Computed values

orthorhombic thallium thiogallate (TlGaS2) (I222, #23) by r2SCAN (remark: doubtful: the cell and its end members may not have kept one structure) => TlS–GaS mixing energy (I4/mcm endmembers as reference) 14.72 meV per atom
tetragonal TlGa3S4 (I422, #97) by LDA (remark: doubtful: the cell and its end members may not have kept one structure) => TlS–GaS mixing energy (I4/mcm endmembers as reference) -109.8 meV per atom
tetragonal Tl3GaS4 (I422, #97) by r2SCAN (remark: doubtful: the cell and its end members may not have kept one structure) => TlS–GaS mixing energy (I4/mcm endmembers as reference) 177.2 meV per atom